Calculated properties

PET-OMat-S (machine-learned potential) predicts that intermetallic Co3Cu4 (I4mm) has a frequency of the lowest Γ-point optical mode (negative values denote imaginary frequencies) of 80.48 cm-1.

MACE-MPA-0 (machine-learned potential) predicts that TiNb2CN2 (I4/mmm) has a frequency of the lowest Γ-point optical mode (negative values denote imaginary frequencies) of 77.19 cm-1.

PBEsol gives the hafnium tantalum carbide HfTaC2 (P4/nmm) a frequency of the lowest Γ-point optical mode (negative values denote imaginary frequencies) of 112.5 cm-1.

MACE-MPA-0 (machine-learned potential) predicts that the lithium lanthanum tantalum oxide LiLa2TaO6 (R-3) has a frequency of the lowest Γ-point optical mode (negative values denote imaginary frequencies) of -74.41 cm-1.

PET-OMAD-S (machine-learned potential) predicts that Pb7S3Se4 (C2/m) has a frequency of the lowest Γ-point optical mode (negative values denote imaginary frequencies) of 29.96 cm-1.

vdW-DF3-opt2 gives Sc2InS (R3m) a frequency of the lowest Γ-point optical mode (negative values denote imaginary frequencies) of 87.27 cm-1.

MACE-MPA-0 (machine-learned potential) gives silver metagermanate (Ag2GeO3) (Cmc21) a frequency of the lowest Γ-point optical mode (negative values denote imaginary frequencies) of 20.37 cm-1.

PBEsol predicts that LaRuSbO6 (P312) has a frequency of the lowest Γ-point optical mode (negative values denote imaginary frequencies) of 120.4 cm-1.

PBEsol gives Ba4LaO5 (I4) a frequency of the lowest Γ-point optical mode (negative values denote imaginary frequencies) of 89.67 cm-1.

PBEsol gives intermetallic CoCuSnBi (P3m1) a frequency of the lowest Γ-point optical mode (negative values denote imaginary frequencies) of 115.4 cm-1.

MACE-MPA-0+D3(BJ) (machine-learned potential) predicts that Hf3Zr2S2Se8 (Cm) has a frequency of the lowest Γ-point optical mode (negative values denote imaginary frequencies) of 37.31 cm-1.

PET-MAD-S 1.6 (machine-learned potential) gives intermetallic SrAgCu (I-4m2) a frequency of the lowest Γ-point optical mode (negative values denote imaginary frequencies) of 70.18 cm-1.

PBEsol gives perovskite YGaO3 (Pnma) a frequency of the lowest Γ-point optical mode (negative values denote imaginary frequencies) of 102.8 cm-1.

LDA gives ordered Mg2Si0.25Sn0.75 (Pm-3m) a frequency of the lowest Γ-point optical mode (negative values denote imaginary frequencies) of 75.04 cm-1.

MACE-MPA-0 (machine-learned potential) gives the lanthanum nickel silicide La3Ni2Si3 (Cmcm) a frequency of the lowest Γ-point optical mode (negative values denote imaginary frequencies) of 40.28 cm-1.

PBEsol gives AcZn2VN4 (I-42m) a frequency of the lowest Γ-point optical mode (negative values denote imaginary frequencies) of 134.7 cm-1.